compound & symmetry & method & result & measured \\
\hline
In2GeS5 & Fddd & r2SCAN+rVV10 & density 4.24 g/cm3; energy relative to competing phases 13 meV atom⁻¹; cohesion energy 3.71 eV/atom & - \\
Gd$_2$Ni$_2$O$_5$ & P2$_1$/m, #11 & r2SCAN+U & density 7.86 g/cm3; energy relative to competing phases 152 meV atom⁻¹ & - \\
FeIn4Si5 & C2/m & r²SCAN & density 5.22 g/cm3; cohesion energy 3.78 eV/atom; density of states at the Fermi level 0.33 per eV per atom & - \\
LiCdBi & F-43m & r2SCAN+D4 & density 6.85 g/cm3; energy relative to competing phases -39 meV atom⁻¹; density of states at the Fermi level 0.00 per eV per atom & - \\
Ga$_5$Si & Pmma, #51 & r²SCAN & density 5.68 g/cm3; energy relative to competing phases 132 meV atom⁻¹; cohesion energy 3.01 eV/atom; density of states at the Fermi level 0.33 per eV per atom & - \\
Ge$_3$As$_2$Se$_3$ & Cm, #8 & r2SCAN+rVV10 & density 4.66 g/cm3; energy relative to competing phases 93 meV atom⁻¹; cohesion energy 3.42 eV/atom & - \\
Sr$_9$Ni$_3$O$_{14}$ & Pmmm, #47 & r²SCAN & density 5.34 g/cm3; energy relative to competing phases 15 meV atom⁻¹; cohesion energy 5.13 eV/atom; density of states at the Fermi level 0.10 per eV per atom & - \\
Li$_2$BeSiO$_4$ & I$\bar{4}$, #82 & r2SCAN+rVV10 & density 2.74 g/cm3; energy relative to competing phases 18 meV atom⁻¹; cohesion energy 5.77 eV/atom & Li2BeSiO4 (liberite, Pc): density 2.688 g/cm³ \\
Mn$_2$SiC & P6$_3$/mmc, #194 & r²SCAN & density 5.88 g/cm3; energy relative to competing phases 134 meV atom⁻¹; cohesion energy 4.81 eV/atom; density of states at the Fermi level 0.03 per eV per atom & - \\
Cr3NiSi4 & R3 & r²SCAN & density 5.67 g/cm3; energy relative to competing phases 96 meV atom⁻¹; cohesion energy 4.45 eV/atom; density of states at the Fermi level 0.39 per eV per atom & - \\
CuPt-ordered In2SbAs & R3m & r2SCAN+rVV10 & density 5.64 g/cm3; energy relative to competing phases 27 meV atom⁻¹; cohesion energy 3.04 eV/atom; density of states at the Fermi level 0.01 per eV per atom & - \\
Mg$_2$CoSe$_3$ & Cm, #8 & r2SCAN+rVV10 & density 4.66 g/cm3; energy relative to competing phases 30 meV atom⁻¹; cohesion energy 3.84 eV/atom; density of states at the Fermi level 0.05 per eV per atom & - \\